Computed values

- regular Hf-O bond near the interface of orthorhombic Hf₀.₅Zr₀.₅O₂(100) on amorphous Al₂O₃, 0.0 Å into the amorphous Al2O3 from interface 1, total charge 0, reaction: among the atoms of Hf-O + H2O, a step that breaks Al-O, Al-O, Al-O and O-H and forms Zr-O, Hf-O, Al-O, Al-O, Al-O and O-H: HISS + transition-state theory with a kT/h prefactor (remark: one path at one site in one model; a more direct path may be much lower; more than one step, with one saddle converged; not checked against measurements) decadic logarithm of the forward rate constant in 1/s, corrected for zero-point energy, at 125 °C -0.8, decadic logarithm of the forward rate constant in 1/s, corrected for zero-point energy, at 400 °C 5.1, log10(k_reverse [s⁻¹]) at 125 °C, incl. ZPE -2.0, log10(k_reverse [s⁻¹]) at 400 °C, incl. ZPE 4.3
- bare Ta(110), C atom (in C4H12NSi; bonded to 3 H and N; one of 2 alike) of reacted SiMe2(NMe2)2 (split into C4H12NSi (on Ta), C2H5N (on Ta) and H (on Ta)), coverage 0.81 per nm²: PBEsol ΔSCF on r²SCAN+rVV10 geometries (remark: not checked against measurements; other products may be lower) E_B(C 1s) + Φ(adsorbate-free surface) − E_B(C 1s, C bonded to 3 H and N in SiMe2(NMe2)2 gas) -0.55 eV
- one He atom on free-standing graphene with a four-atom hole (one C and its three neighbours): rev-vdW-DF2 on r²SCAN+rVV10 geometries (remark: r2SCAN+rVV10 missed its lab check on the few such cases measured; partly strain, at r2SCAN+rVV10's lattice constant) saddle-point energy for passage through the sheet, referenced to the gas phase 0.68 eV, translocation barrier measured from the physisorption minimum 0.70 eV
- 4H-SiC, arsenic-boron pair (As(Si)–B(C)), on the quasi-cubic site of C and the quasi-cubic site of Si, net spin 1 μB at charge +1 and 0 μB at charge 0: DD-r²SCAN (+1/0) thermodynamic transition level above the valence band edge 0.23 eV, (+1/0) thermodynamic transition level below the conduction band edge 3.27 eV
- Nb4N3 in I4/mmm, Ta migration by the vacancy mechanism, on Nb's site, paired with a vacancy of Nb: r²SCAN q_Bader(Ta) at the transition state 1.43 e, local magnetic moment on Ta in the transition state 0 μB, relaxation volume at the saddle point -2.7 Å3, nearest tantalum-nitrogen distance at the transition state 2.03 Å, nearest tantalum-niobium distance at the transition state 2.57 Å
- O-vacancy complex with 2 N in place of 2 neighboring O, near the interface between amorphous HfO₂ and the amorphous SiO₂ beneath it, 1.2 Å into the a-HfO₂ from interface 1: r²SCAN (remark: one site in one model; a metastable level in HSE06; involves a charge at which two N have bonded as N2 or its anion; the defect moves or rebonds away from this site; includes a wider rearrangement of the stack; the same calculation in HSE06 missed its lab check) +3/+2 trap level above the valence band edge of amorphous HfO₂ 1.76 eV, +2/+1 trap level above the valence band edge of amorphous HfO₂ 2.13 eV
- wurtzite GaN, arsenic-boron pair (As(N)–B(Ga)), spin-polarized, total moment 1 μB at charge state +1 and 0 μB at charge state 0: DD-r²SCAN (remark: such values missed their lab check) vertical emission energy for radiative electron capture at charge state +1 2.06 eV, vertical absorption energy for exciting an electron from the defect at charge 0 to the conduction band 3.40 eV, vertical optical emission energy, defect to valence band, charge 0 before capture 0.29 eV, vertical valence-band-to-defect transition energy, initial charge +1 1.63 eV
- (0001) face of wurtzite-structure ZnO after hydroxylation, carrying 5.6 OH bridges per nm², surface Zn atom (bonded to 3 O, and to Cl of the adsorbate; 1.3 Å below the adsorbate-free surface's top heavy atom) beside the adsorbed product of the step O-H* + GaCl3 → O-GaCl2* + HCl, adsorbed at an areal density of 0.92/nm²: HSE06 ΔSCF on r²SCAN+rVV10 geometries (remark: its lab check passed, but had no case like this; the slab has an unscreened polarization field; the slab's own field lowers the top's lines by roughly 0.2 eV against the substrate's; the product may have lower forms) Zn 2p3/2 binding energy shift relative to the substrate peak 0.72 eV
- the reactant complex of the gas-phase ligand exchange Co(tmeda)Cl2 + SiH3N(CH3)2 → Co(N(CH3)2)(tmeda)Cl + SiH3Cl, quartet; tmeda: tetramethylethylenediamine: r²SCAN-D4//ωB97X-D3(BJ) (remark: not checked against measurements) relative enthalpy ΔH at 298 K (isolated reactants taken as zero) -24.8 kJ mol⁻¹
- SnF4(001), reaction Sn* + 4 F* + 3 Si(CH3)3(OCH3)(g) → Sn vacancy + SnF(OCH3)3(g) + 3 SiF(CH3)3(g) at a top Sn atom (originally bonded to 6 F), 1.65 nm² cell: HSE06-D3(BJ)//r²SCAN+rVV10 (remark: r2SCAN+rVV10 missed its lab check on which materials etch) net reaction energy per atom removed 3.28 eV
- a-InGaO (In:Ga = 1:2), O atom (bonded to 1 In and 2 Ga; 2.56 Å from the defect) at interstitial H (charge -1; as a hydroxyl; nearest metals Ga at 2.4 Å, Ga at 2.6 Å, In at 2.7 Å, Ga at 2.9 Å and In at 2.9 Å): r²SCAN (remark: such values missed their lab check; a learned potential made the glass; metals trap two of the electrons, and in HSE06 such forms are almost never as stable as charge +1; includes a lasting rearrangement of the glass) nuclear quadrupole coupling constant C_Q of ¹⁷O 5.75 MHz, η (EFG) 0.70
- wurtzite AlN, hafnium-vacancy pair (Hf(Al)–Va(Al)), charge -1, spin 1/2, about C1 symmetry, nucleus: N with 4 Al at 1.89 to 1.90 Å, 2.89 Å from the atom with the most spin: PBEsol on HSE06 geometries isotropic part of the nitrogen-14 hyperfine tensor 3.29 MHz, ¹⁴N anisotropic hyperfine constant b (A∥ = a + 2b) 2.16 MHz, ¹⁴N NQCC -0.07 MHz, net unpaired spin inside the atomic Voronoi polyhedron 0.040 electrons
- reaction Ru(EtCp)2* → Ru(EtCp)* + (EtCp)* on Al-terminated RuAl(100) precovered with 13.6 H per nm², lateral cell area: 1.61 nm²: optB88-vdW//rev-vdW-DF2 (remark: the same calculation in rev-vdW-DF2 missed its lab check on clean surfaces' barriers; any barrier to entering the layer is left out; DFT didn't follow the whole path) apparent activation energy relative to the gas-phase reactant -0.43 eV
- surface reaction Cu(acac)2* -> Cu(CH₃C(O)CHC(CH₂)O)(acac)* + H* on CH₃CH(CH₂)CH₃-precovered, Al-terminated θ-CuAl₂(001) (1.6 CH₃CH(CH₂)CH₃/nm²), 1.83 nm² cell, acac: acetylacetonate: harmonic transition-state theory on r²SCAN+rVV10//rev-vdW-DF2 (remark: the same calculation in rev-vdW-DF2 missed its lab check on clean surfaces' barriers; the surface itself rearranges; counts from the reactant's rearranged layer; may be too fast, as any rise to the separated fragments isn't counted) decadic logarithm of the reactive sticking coefficient at 300 °C in the absence of blocking by the layer 0.0
- (0001) surface of β-Si₃N₄ covered with NH₂ (6.0 nm⁻²) and NH (6.0 nm⁻²), reaction B-N-H* + AlMe3 → B-N-AlMe2* + CH4 (next cycle's ligand exchange; following N-H* + BCl3 → N-BCl2* + HCl and then N-BCl2* + NH3 → N-BCl(NH2)* + HCl and then N-BCl(NH2)* + NH3 → N-B(NH2)2* + HCl; the grafted B is bonded to one NH of the surface), lateral cell size 1.50 nm²: transition-state theory on RPBE//r²SCAN+rVV10 (remark: r2SCAN+rVV10 missed its lab check on barriers) log10(k_f/s⁻¹) at 400 °C starting from the adsorbed pre-reaction complex 4.6
- a-GaZnO (Ga:Zn = 1:1), O atom (bonded to 2 Ga; to 2 Ga and 1 Zn without the defect; 1.58 Å from the defect) at interstitial H (charge -1; as a hydroxyl; nearest metals Zn at 2.2 Å, Ga at 2.5 Å, Zn at 2.5 Å, Zn at 2.7 Å and Ga at 3.0 Å): LAK on r²SCAN geometries (remark: such values missed their lab check; a learned potential made the glass; metals trap two of the electrons) nuclear quadrupole coupling constant C_Q of ¹⁷O -4.82 MHz
- the reaction WOF* → WF* + O* on Si-terminated tetragonal WSi2(112) precovered with 9.6 O per nm², 1.24 nm² cell: rev-vdW-DF2 (remark: this method puts whole depositions too far uphill; the surface itself rearranges; the layer rearranges into a higher form than its reference, and a lower one may exist; the layer rearranges into a lower form than its reference; an adsorbed state may be short-lived; the layer has a lower arrangement that the search missed; the search may have missed a lower arrangement of the layer; may include a further rebuilding of the surface) reaction energy for separately adsorbed reactants and products -0.03 eV
- amorphous 10:1:1 indium-gallium-zinc oxide, O atom (bonded to 3 In; 3.07 Å from the defect) at an O vacancy holding one H (charge -1; as H on metal; the missing O was bonded to 3 In; nearest metals In at 1.8 Å, In at 2.2 Å, In at 2.2 Å, In at 2.9 Å and In at 3.6 Å): r²SCAN (remark: such values missed their lab check; a learned potential made the glass; it may ionize in a larger cell; metals trap two of the electrons, and in HSE06 such forms are almost never as stable as charge +1) nuclear quadrupole coupling constant C_Q of ¹⁷O 3.87 MHz, η (EFG) 0.28
- clean (101)-oriented anatase-type TiO₂ surface, surface O atom (bonded to 2 Ti, and to Ga of the adsorbate; level with the adsorbate-free surface's top heavy atom) beside intact adsorbed GaEt3, adsorbed at an areal density of 0.86/nm²: r²SCAN+rVV10 minimum bond distance r_min(O–Ti) 1.87 Å, longest O–Ti bond length 1.91 Å, surface–adsorbate O–Ga bond length 2.14 Å
- MoP in P6̄m2, (101̄0) facet, isostructural with WC, relaxed (1×1) slab 16.8 Å thick, cleaved at a 1.87 Å layer spacing to give one P face and one Mo face, for the P atom nearest the vacuum on the P face: r²SCAN (remark: r2SCAN probably overstates the clean faces' magnetism) outward relaxation relative to the bulk-terminated position 0.05 Å, magnitude of the lateral shift from the unrelaxed bulk position 0.00 Å, partial charge from Bader analysis -0.62 e, shortest phosphorus-molybdenum distance 2.497 Å, local magnetic moment 0.00 μB
- a-GaZnO (Ga:Zn = 1:2), O atom (bonded to 2 Ga and 1 Zn; 2.88 Å from the defect) at an O vacancy (charge +2; the missing O was bonded to 2 Ga and 2 Zn; nearest metals Zn at 2.1 Å, Ga at 2.5 Å, Ga at 2.6 Å, Ga at 2.6 Å and Zn at 2.7 Å): HSE06 on r²SCAN geometries (remark: such values missed their lab check; a learned potential made the glass) nuclear quadrupole coupling constant C_Q of ¹⁷O 4.78 MHz
- monolayer NbOBr₂ in the NbOI₂ structure, +2% along the metal-oxygen chain axis, halogen-bridged axis held at its value, relaxed from the polar configuration: r²SCAN (remark: the same calculation in r2SCAN+rVV10 missed its lab check) polar metal displacement d_M along the metal–oxygen chain 0.193 Å
- an O vacancy near the interface of amorphous SiO2 on β-Ga2O3(-201), 0.9 Å into the β-Ga2O3 from interface 2, at a site bonded to 3 Ga: HSE06 (remark: one site in one model; not converged with the cell's size; this method missed its lab check) (+2/0) charge transition level above the VBM of β-Ga₂O₃ 2.41 eV, transition level below conduction band of β-Ga2O3 (+2/0) 1.78 eV, +2/0 trap level above the valence band edge of amorphous SiO₂ 2.78 eV, trap depth below the conduction band of amorphous SiO₂, +2/0 transition 4.69 eV
- alpha-Al₂O₃, carbon-magnesium pair (C(Al)–Mg(Al)), charge +3, spin 3/2, about C1 symmetry, nucleus: O with 4 Al at 1.88 to 2.07 Å, 4.59 Å from the atom with the most spin: HSE06 (remark: the ground state is unsure) ¹⁷O HFC principal value A_ii (lowest in magnitude) 2.32 MHz, intermediate-magnitude principal value of the ¹⁷O hyperfine tensor 2.39 MHz, ¹⁷O HFC principal value A_ii (greatest in magnitude) -39.2 MHz, core-polarization contribution to the ¹⁷O isotropic hyperfine coupling constant 11.6 MHz
- SiH₄ on Mo(110) in the presence of preadsorbed acac (1.7 ligands/nm²), 1.75 nm² cell, acac: acetylacetonate: RPBE//rev-vdW-DF2 (remark: the same calculation in rev-vdW-DF2 missed its lab check on clean surfaces; the layer rearranges into a higher form than its reference, and a lower one may exist; an adsorbed state may be short-lived; it may split as it lands; the search may have missed a lower arrangement of the layer; the clean surface's cell may differ in width) adsorption energy relative to that on the clean surface (positive = destabilized) 0.32 eV
- B1 MgO, palladium on the magnesium site (Pd(Mg)), charge 0, spin 1, about Oh symmetry, nucleus: Mg with 6 O at 2.04 to 2.11 Å, 4.24 Å from the atom with the most spin, mean of 6 alike: PBEsol on HSE06 geometries (remark: the isotropic part lacks core polarization) ²⁵Mg isotropic hyperfine coupling constant -2.31 MHz, anisotropic ²⁵Mg hyperfine coupling constant b (A∥ = a + 2b) -0.27 MHz
- Ta2N in P-3m1, free-standing 1.78 nm thick (10-10) film, 20 atomic layers, both faces Ta-terminated and cut 0.89 Å above the next Ta layer, 300 K, current along [0001]: r²SCAN (remark: not checked against measurements; magnetic here, unlike the bulk, perhaps spuriously; functionals differ widely on its moments) ballistic conductance divided by width (G_b/W) 14.0 G₀/nm, G_ballistic/A 0.610 ×10¹⁵ S/m², specific ballistic conductance (G/A) divided by its bulk value 0.660, fraction of bulk conductivity at the same constant scattering time 0.388, percentage of ballistic conductance from the spin channel that dominates transport 50 %
- a-InGaO (In:Ga = 2:1), Ga atom (neighbours O at 1.83, 1.83, 1.90 and 1.92 Å; nearest metal In at 3.22 Å; 2.23 Å from the defect) at interstitial H (charge +1; as a hydroxyl; nearest metals Ga at 2.2 Å, Ga at 2.5 Å, In at 2.7 Å, In at 2.8 Å and Ga at 2.8 Å): r²SCAN (remark: not checked against measurements; a learned potential made the glass; without the cell's charged background, about 0.2 eV higher per unit of positive charge; with the core hole its sign may differ) Ga 1s binding energy shift without final-state effects, relative to the Ga average in the defect-free film 0.26 eV, Ga 1s binding energy shift in the initial-state approximation, relative to the same atom without the defect 0.37 eV
- ordered Hf₀.₅Zr₀.₅O₂ in Pc, carbon-lanthanum pair (C(O)–La(Zr)), ferroelectric orthorhombic phase with alternating (001) planes of Hf and Zr, q = 0, S = 1/2, at the O site neighboring 1 Hf and 2 Zr at 2.11 Å on average, near-C1 symmetry: PBEsol on HSE06 geometries integrated spin density summed over all C sites 0.62 electrons, integrated spin density summed over all Hf sites 0.02 electrons, integrated spin density summed over all La sites 0.03 electrons, integrated spin density summed over all O sites 0.28 electrons, integrated spin density summed over all Zr sites 0.05 electrons
- initially bare Cu(100), after adsorbing 11.8 F per nm², 1.01 nm² cell: r²SCAN+rVV10 (remark: a rebuilt layer, which a real surface needn't reach) Q_Bader (mean) of added F bound to 4 Cu -0.70 e, mean F-Cu bond length for added F bonded to 4 Cu 2.162 Å
- aqueous cleavage of the Si-N bond of the silicon oxynitride cluster model Si(OSiH₃)₃-NHSiH₃ by OH⁻ with N(CH₃)₄⁺, associative reaction path, 1 M etchant as a preformed complex, 3 added explicit waters: ωB97M-V/SMD//B3LYP-D4 (remark: this method missed its lab check; ωB97M-V's Si-N barriers are far below those from measured etch rates) activation free energy at 25 °C (largest rise from the reactants or any earlier minimum) 51.6 kJ mol⁻¹, log10(k_Eyring/s⁻¹) per bond at 25 °C with 1 mol/L pre-associated etchant 3.7
- WC in P6̄m2, one Br atom captured by the C monovacancy: RPBE on rescaled r²SCAN geometries (remark: not checked against measurements; the small cell strains the interstitial, raising its energy) log10 of the vacancy concentration per host atom required to trap 50% of the Br at 100 °C -94.7, log10 of the vacancy concentration per host atom required to trap 50% of the Br at 400 °C -52.2, log10 of the vacancy concentration per host atom required to trap 50% of the Br at 800 °C -32.5